Computed values

- Re₃Zr₃Si₂P in P6̄2m, No. 189: r2SCAN computed band gap 0.00 eV
- SrPb(TeO3)2 in Pm: G0W0 with spin-orbit coupling computed band gap 3.31 eV
- PtPdP₄ in P2₁/c, No. 14: r2SCAN computed band gap 0.41 eV
- corundum-type Nb₂Mg₄O₉: HSE06 computed band gap 5.27 eV
- kieserite (MgSO₄·H₂O): HSE06 computed band gap 7.77 eV
- NbSr₂O₄ in P4/mmm, No. 123: r2SCAN+rVV10 computed band gap 0.00 eV
- TlSbO₃ in R3̄, No. 148: HSE06 computed band gap 3.81 eV
- Ba2NH in R-3m: G0W0 with spin-orbit coupling computed band gap 2.04 eV
- SnAl₂CdSb₄ in I4̄2m, No. 121: HSE06 computed band gap 1.05 eV
- ordered Mg₀.₅Zn₀.₅Te in P4̄m2, No. 115: HSE06 computed band gap 2.55 eV
- Ba2ZrSi2O8 in P-3: r2SCAN computed band gap 4.74 eV
- HfTiSe2S4 in Pm: HSE06 with spin-orbit coupling computed band gap 0.67 eV